Computed values

We ran LAK ΔSCF on r2SCAN geometries on a Ga atom (with a share of the trapped electrons; neighbours O at 1.86, 1.90, 1.99 and 2.11 Å; nearest metal In at 2.65 Å; 3.57 Å from the defect) at interstitial H (charge -1; as a hydroxyl; nearest metals Zn at 2.6 Å, Zn at 2.6 Å, Zn at 2.6 Å, Ga at 2.7 Å and Zn at 2.7 Å) in non-crystalline In–Ga–Zn oxide with [In]:[Ga]:[Zn] = 1:3:6 (remark: not checked against measurements; a learned potential made the glass; metals trap two of the electrons, and in HSE06 such forms are almost never as stable as charge +1; includes a lasting rearrangement of the glass; without the cell's charged background, about 0.2 eV higher per unit of positive charge) and found that its core-electron binding energy shift ΔCEBE of Ga 2p from the Ga mean in the defect-free film is -0.56 eV. When tungsten substituting for gallium in As1 Ga1 (charge 0, spin 1/2, about D2d symmetry, nucleus: As with 4 Ga at 2.45 to 2.46 Å, 6.17 Å from the atom with the most spin, mean of 4 alike) is calculated with r2SCAN on HSE06 geometries (remark: the ground state is unsure; the isotropic part lacks core polarization; in a test radical the isotropic part was over 25% off the all-electron value), the A_iso(⁷⁵As) is 10.6 MHz and the axial hyperfine interaction parameter b for ⁷⁵As (where A∥ = a + 2b) is 1.75 MHz. When an In atom (bonded to 6 O at 2.03 to 2.64 Å) in amorphous In-Zn-O with In:Zn = 1:1 (pristine structure from quench run 6) is calculated with LAK on r2SCAN geometries (remark: such values missed their lab check, which had only other elements; a learned potential made the glass), the indium-115 quadrupolar coupling C_Q is -381 MHz. When an interstitial gold atom in ordered In₀.₂₅Al₀.₇₅P in P4̄3m (ordered alloy) is calculated with DD-RSH-CAM (remark: a lower state may be missing; this method missed its lab check on levels), the luminescence band width at room temperature for capture of a hole by the defect with charge 0 is 0.38 eV. We ran HSE06 on r2SCAN geometries on a Ga atom (bonded to 5 O; 2.54 Å from the defect) at interstitial H (charge +1; as a hydroxyl; nearest metals Ga at 2.4 Å, Ga at 2.5 Å, Ga at 2.6 Å, Ga at 2.8 Å and Ga at 3.1 Å) in amorphous In-Ga-O with In:Ga = 1:5 (remark: such values missed their lab check; a learned potential made the glass; includes a lasting rearrangement of the glass) and found that its ⁷¹Ga C_Q is -14.3 MHz. When an O atom (bonded to 4 In; 3.46 Å from the defect) at interstitial H (charge +1; as a hydroxyl; nearest metals In at 2.6 Å, In at 2.8 Å, In at 2.9 Å, In at 2.9 Å and In at 3.1 Å) in amorphous In-Zn-O with In:Zn = 5:1 is calculated with HSE06 on r2SCAN geometries (remark: such values missed their lab check; a learned potential made the glass), the C_Q (e²qQ/h) of ¹⁷O is -3.62 MHz. We ran DD-PBE0 on HSE06 geometries on molybdenum substituting for aluminum in α-Al₂O₃ (charge -1, spin 1, about C3 symmetry, nucleus: Mo with 6 O at 2.10 to 2.12 Å, part of the defect and with the most spin) (remark: transition-metal guests' couplings missed their lab check; the orbital term is left out, and may be large) and found that its isotropic ⁹⁵Mo hyperfine coupling a is 109 MHz and its molybdenum-95 axial hyperfine coupling b (A∥ = a + 2b) is 14.6 MHz. When the reaction AlH3(N(CH3)3)* → AlH2(N(CH3)3)* + H* on Al-terminated Al3Ta(110) precovered with 7.2 CH3 per nm² (lateral cell area: 1.4 nm²) is calculated with rev-vdW-DF2 (remark: this method missed its lab check on clean surfaces' barriers; the layer has a lower arrangement that the search missed; any barrier to entering the layer is left out; only an estimate, as no saddle converged), the apparent activation energy relative to the gas-phase reactant is -1.06 eV. We ran DD-r2SCAN on La on Hf's site next to Ti on Hf's site in HfSiO4 in I41/amd (in its lowest form at each charge) (remark: not checked against measurements) and found that its relaxation volume for q = +1, EF at the VBM is 12.5 Å3 and its relaxation volume ΔV_rel of the +1 charge state, Fermi energy at the conduction band edge is 16.4 Å3. We ran TASK on a nitrogen dangling bond with two Si neighbours and one Ga neighbour plus an added F atom, near the interface of Si₃N₄ grown on the polar faces of Al₀.₂₅Ga₀.₇₅N (1.3 Å inside a-Si₃N₄, from interface 1, the metal face (0001) of Al₀.₂₅Ga₀.₇₅N against Si₃N₄) (remark: one site in one model; one charge is only metastable; a lower structure may be missing; the passivant also bonds to other atoms; the passivant doesn't stay bonded at the defect; the defect moves or rebonds away from this site; the same calculation in HSE06 missed its lab check) and found that its 0/-1 trap level above the Al₀.₂₅Ga₀.₇₅N valence band edge is -0.60 eV. We ran BEEF-vdW on rescaled rev-vdW-DF2 geometries on a single Hf_Si substitutional defect in the first atomic layer of tetragonal MoSi₂(110) with mixed Mo/Si termination (remark: the same calculation in rev-vdW-DF2 missed its lab check on pure metals) and found that its formation energy of substitutional Hf on the Si site (referenced to the elemental solids) is 0.11 eV and its energy change on moving the impurity to this site from an equivalent site 4.5 Å below the surface is -1.52 eV. When Al(CH3CH(CH2)CH3)3 adsorbed on Al-terminated θ-CuAl2(001) precovered with 1.1 iPr-amd per nm² (1.83 nm² cell, iPr-amd: N,N'-diisopropylacetamidinate) is calculated with r2SCAN+rVV10//rev-vdW-DF2 (remark: the same calculation in rev-vdW-DF2 missed its lab check on clean surfaces; an adsorbed state may be short-lived; it binds differently on the clean surface), the adsorption energy difference from the bare surface (positive if weaker) is 0.51 eV. We ran rev-vdW-DF2 on AlCl₃ on the Al/Ir-terminated (110) surface of IrAl at an initial CH₂CHCH₂ coverage of 2.9 nm⁻² (lateral cell area: 1.02 nm²) (remark: this method missed its lab check on clean surfaces) and found that its Ead (negative = bound) is -2.49 eV and its adsorption energy difference from the bare surface (positive if weaker) is -0.41 eV. When O_i point defect near the interface of a-Al₂O₃ on a-SiO₂ (distance to interface 2 = 5.5 Å, in a-Al₂O₃, CN(O) = 1 at q = +2, CN(Al) = 2 at q = -2, EF - E_VBM(a-Al₂O₃) = 0, μ referenced to O₂ molecules) is calculated with r2SCAN meta-GGA (remark: one site in one model; the defect moves or rebonds away from this site; not converged with the cell's size; its depth differs with its charge; not checked against measurements), the defect formation energy in charge state -2 is 3.09 eV. We ran CCSD(T)//ωB97X-D3(BJ) on the gas-phase conversion of RuOF₄ to RuO(SiCl₃)F₃ via silylation by SiHCl₃ with release of HF (remark: not checked against measurements; its basis overbinds saddles with such heavy atoms, so the barrier is probably too low) and found that its singlet TS enthalpy relative to isolated reactants (T = 298 K) is 129.0 kJ mol⁻¹. When an α-In₂Se₃-type monolayer of AlGaS₂Se with S-Al-Se-Ga-S stacking from the bottom (polar form taken as the one with the 4-coordinated metal below, here a different polar stacking, AbBaC, on its own optimized lattice) is calculated with DFT-LDA (remark: not checked against measurements), the total-energy difference E − E(polar) is -14.90 meV per 5-atom cell. When one H2O molecule in amorphous Na2Si2O5 (at one cell's bottleneck, in a ring of 4 Na, 2 Si and 6 O atoms, centred 1.94 Å from the nearest atom of the undisturbed glass, closest contact H to O 1.48 Å) is calculated with r2SCAN+rVV10 (remark: not checked against measurements; a learned potential made the glass; bonds of the glass change; for the intact gas, which may also react with the glass; one of the path's saddles is unconfirmed, so the barrier may be too low; a lower path may be missing), the permeation barrier (highest point on the lowest-barrier path through the glass, relative to the free gas) is 0.17 eV, the diffusion energy barrier ΔE_diff (top of the easiest pathway through the glass, with the lowest-energy site as zero) is 1.33 eV and the ZPVE contribution to the permeation energy barrier is 0.11 eV. We ran r2SCAN+rVV10 on a bilayer of ZrSSe (Se-Zr-S from the bottom) on ZrSe2 midway between AbC AbC and AbC BcA stacking (sites lettered from the bottom, anions in capitals, strained to a common lattice) (remark: not checked against measurements) and found that its stacking energy relative to AbC AbC is 28.13 meV per unit cell, its spacing of the atomic planes bounding the van der Waals gap is 3.252 angstrom and its ΔV (top vacuum − bottom vacuum) is 84.1 mV. When a vacant O site near the interface of amorphous Al₂O₃ on bixbyite-phase In₂O₃(001) (4.0 Å into the amorphous Al2O3 from interface 1, at a site bonded to 3 Al, Fermi level at the VBM of bixbyite In2O3, against O2 molecules) is calculated with r2SCAN meta-GGA (remark: one site in one model; not checked against measurements), the defect formation energy in charge state +1 is 3.63 eV and the defect formation energy in charge state 0 is 6.01 eV. When the reaction HfCp2Cl2* + H* → HfCpCl2* + CpH* on Si-terminated HfSi(210) (axes b < c < a) is calculated with RPBE//rev-vdW-DF2 (remark: the path may rise further; a lower path, on which other bonds change too, may exist; only an estimate, as no saddle converged), the E_act vs. separately adsorbed reactants is 1.40 eV. We ran PBEsol ΔSCF on r2SCAN geometries on As on Ge's site next to In on Ge's site in diamond-cubic Ge in Fd-3m (at the measured lattice, charge 0, atom: As with 3 Ge at 2.46 Å and 1 In at 2.62 Å, part of the defect) (remark: such values missed their lab check; one k-point can split like atoms by about 0.3 eV; less sure, as charge may have moved towards the hole) and found that its As 3d core-level binding energy shift relative to substitutional As on the Ge site in charge state +1 is -0.50 eV. When an interstitial beryllium atom complexed with iron substituting for gallium in Ga1 N1 (ground-state structure at each charge state q) is calculated with DD-r2SCAN (remark: not checked against measurements), the lowest principal elastic dipole moment at charge +2 and EF = Ev (positive sign: defect expands the lattice) is 9.5 eV, the elastic dipole P_mid (intermediate eigenvalue, positive for outward expansion of the crystal), charge +2, EF = VBM is 10.0 eV and the P1 in the +2 charge state for EF = Ev (elastic dipole principal values ordered P1 ≥ P2 ≥ P3, positive for dilatation of the crystal) is 11.4 eV. We ran ωB97X-D3(BJ) on the reactant complex of the gas-phase protolysis Ni(EtCp)2 + HCOOH → Ni(EtCp)(HCOO) + EtCpH (triplet; EtCpH: 1-ethylcyclopentadiene) and found that its r_H–C (bond formed during the reaction) is 2.21 angstrom and its MBO(H–C) for the bond formed during the reaction is 0.03. When a silicon-site vacancy complexed with zirconium substituting for silicon in low quartz (SiO₂) (ground-state structure at each charge state q) is calculated with r2SCAN meta-GGA (remark: depends on the cell's size; not checked against measurements), the pressure derivative of the (0/-1) level position above the valence-band maximum is 35 meV/GPa and the pressure derivative of the (0/-1) level depth below the conduction-band minimum is 58 meV/GPa.